Computed values

With r²SCAN, we obtain for Rb2PdF3Cl in Amm2 a B0 of 21 GPa.
Calculations on orthorhombic SnClI in Pnma (-1% uniaxial strain along [010]) with r2SCAN+rVV10 yield a theoretical smallest direct gap of 2.757 eV.